## Mn2FePt9 (space group P4/mmm, #123)
SevenNet-0 (machine-learned potential) results
remark: without LO-TO splitting
highest phonon wavenumber at q = 0 (without LO–TO splitting): 180 cm^-1

## Li2Mn3GaO8 (space group R-3m, #166), at p = 16 GPa
DFT-PBEsol results
magnetization M: 0.57 Bohr magnetons per atom